DFT results

According to r2SCAN+rVV10, for the best-conducting or the mean polarisation, HfBO (P-3m1) has a photon energy at which the imaginary part of the interband dielectric function reaches 1 (highest-conductivity polarization or polarization average) of 1.13 eV and a lowest plasmon energy for the electric field along the most conductive direction or averaged over directions of 1.06 eV.
At the r2SCAN, for the best-conducting or the mean polarisation level, Ga3HfN4 (P3m1) shows a photon energy at which the imaginary part of the interband dielectric function reaches 1 (highest-conductivity polarization or polarization average) of 0.52 eV.
At the r2SCAN+rVV10, for the best-conducting or the mean polarisation level, AgHg2SbF6 (R-3) shows a photon energy at which the imaginary part of the interband dielectric function reaches 1 (highest-conductivity polarization or polarization average) of 1.02 eV and a lowest plasmon energy for the electric field along the most conductive direction or averaged over directions of 3.52 eV.
At the r2SCAN+rVV10, for the best-conducting or the mean polarisation level, NaSnSe2 (R-3m) shows a photon energy at which the imaginary part of the interband dielectric function reaches 1 (highest-conductivity polarization or polarization average) of 1.64 eV and a lowest plasmon energy for the electric field along the most conductive direction or averaged over directions of 1.14 eV.
According to r2SCAN+rVV10, for the best-conducting or the mean polarisation, ScCl2 (P-3m1) has a photon energy at which the imaginary part of the interband dielectric function reaches 1 (highest-conductivity polarization or polarization average) of 5.37 eV and a lowest plasmon energy for the electric field along the most conductive direction or averaged over directions of 2.34 eV.
At the r2SCAN+rVV10, for the best-conducting or the mean polarisation level, Sr2AcCu3O6 (C2/m) shows a photon energy at which the imaginary part of the interband dielectric function reaches 1 (highest-conductivity polarization or polarization average) of 2.26 eV and a lowest plasmon energy for the electric field along the most conductive direction or averaged over directions of 1.94 eV.
According to r2SCAN+rVV10, for the best-conducting or the mean polarisation, CsCu3S3 (P-62m) has a photon energy at which the imaginary part of the interband dielectric function reaches 1 (highest-conductivity polarization or polarization average) of 0.43 eV and a lowest plasmon energy for the electric field along the most conductive direction or averaged over directions of 2.44 eV.
According to r2SCAN, for the best-conducting or the mean polarisation, HfCu4Be (R3m) has a photon energy at which the imaginary part of the interband dielectric function reaches 1 (highest-conductivity polarization or polarization average) of 0.49 eV and a lowest plasmon energy for the electric field along the most conductive direction or averaged over directions of 16.73 eV.
At the r2SCAN+rVV10, for the best-conducting or the mean polarisation level, 2H-NbTe2 (P6_3/mmc) shows a photon energy at which the imaginary part of the interband dielectric function reaches 1 (highest-conductivity polarization or polarization average) of 0.57 eV and a lowest plasmon energy for the electric field along the most conductive direction or averaged over directions of 18.42 eV.
According to r2SCAN+D4, for the best-conducting or the mean polarisation, Zr2Se3 (R3m) has a photon energy at which the imaginary part of the interband dielectric function reaches 1 (highest-conductivity polarization or polarization average) of 0.69 eV and a lowest plasmon energy for the electric field along the most conductive direction or averaged over directions of 0.58 eV.
At the r2SCAN+rVV10, for the best-conducting or the mean polarisation level, Ag2ZnCl6 (C222) shows a photon energy at which the imaginary part of the interband dielectric function reaches 1 (highest-conductivity polarization or polarization average) of 0.50 eV and a lowest plasmon energy for the electric field along the most conductive direction or averaged over directions of 2.95 eV.
At the r2SCAN+rVV10, for the best-conducting or the mean polarisation level, Tl2Nb3S6 (R32) shows a photon energy at which the imaginary part of the interband dielectric function reaches 1 (highest-conductivity polarization or polarization average) of 0.51 eV and a lowest plasmon energy for the electric field along the most conductive direction or averaged over directions of 0.70 eV.
According to r2SCAN, for the best-conducting or the mean polarisation, Zr2BCl2 (P-3m1) has a photon energy at which the imaginary part of the interband dielectric function reaches 1 (highest-conductivity polarization or polarization average) of 1.12 eV and a lowest plasmon energy for the electric field along the most conductive direction or averaged over directions of 6.22 eV.
At the r2SCAN, for the best-conducting or the mean polarisation level, IrI2F2 (Cmmm) shows a photon energy at which the imaginary part of the interband dielectric function reaches 1 (highest-conductivity polarization or polarization average) of 1.25 eV and a lowest plasmon energy for the electric field along the most conductive direction or averaged over directions of 2.89 eV.
According to r2SCAN, for the best-conducting or the mean polarisation, SrNb3O6 (P-62m) has a photon energy at which the imaginary part of the interband dielectric function reaches 1 (highest-conductivity polarization or polarization average) of 0.33 eV and a lowest plasmon energy for the electric field along the most conductive direction or averaged over directions of 4.72 eV.
According to r2SCAN+rVV10, for the best-conducting or the mean polarisation, NaW2O2Br6 (Immm) has a photon energy at which the imaginary part of the interband dielectric function reaches 1 (highest-conductivity polarization or polarization average) of 1.80 eV and a lowest plasmon energy for the electric field along the most conductive direction or averaged over directions of 1.24 eV.
According to r2SCAN+rVV10, for the best-conducting or the mean polarisation, Lu2SnC (P63/mmc) has a photon energy at which the imaginary part of the interband dielectric function reaches 1 (highest-conductivity polarization or polarization average) of 0.86 eV and a lowest plasmon energy for the electric field along the most conductive direction or averaged over directions of 15.50 eV.
According to r2SCAN, for the best-conducting or the mean polarisation, NaSr3F6 (R-3m) has a photon energy at which the imaginary part of the interband dielectric function reaches 1 (highest-conductivity polarization or polarization average) of 10.40 eV and a lowest plasmon energy for the electric field along the most conductive direction or averaged over directions of 1.72 eV.
At the r2SCAN+rVV10, for the best-conducting or the mean polarisation level, In3Se4 (R-3m) shows a photon energy at which the imaginary part of the interband dielectric function reaches 1 (highest-conductivity polarization or polarization average) of 1.11 eV and a lowest plasmon energy for the electric field along the most conductive direction or averaged over directions of 15.51 eV.
According to r2SCAN+rVV10, for the best-conducting or the mean polarisation, Li2BC (P-6m2) has a photon energy at which the imaginary part of the interband dielectric function reaches 1 (highest-conductivity polarization or polarization average) of 1.79 eV and a lowest plasmon energy for the electric field along the most conductive direction or averaged over directions of 5.55 eV.
According to r2SCAN+rVV10, for the best-conducting or the mean polarisation, RbK2Te3 (Cmcm) has a photon energy at which the imaginary part of the interband dielectric function reaches 1 (highest-conductivity polarization or polarization average) of 0.84 eV and a lowest plasmon energy for the electric field along the most conductive direction or averaged over directions of 4.17 eV.
According to r2SCAN+rVV10, for the best-conducting or the mean polarisation, CaHf2N3 (P-3m1) has a photon energy at which the imaginary part of the interband dielectric function reaches 1 (highest-conductivity polarization or polarization average) of 0.64 eV and a lowest plasmon energy for the electric field along the most conductive direction or averaged over directions of 2.02 eV.
At the r2SCAN, for the best-conducting or the mean polarisation level, CaZnPb (P63mc) shows a photon energy at which the imaginary part of the interband dielectric function reaches 1 (highest-conductivity polarization or polarization average) of 0.47 eV.
At the r2SCAN, for the best-conducting or the mean polarisation level, AgHg2NbF6 (P-31m) shows a photon energy at which the imaginary part of the interband dielectric function reaches 1 (highest-conductivity polarization or polarization average) of 1.12 eV and a lowest plasmon energy for the electric field along the most conductive direction or averaged over directions of 3.44 eV.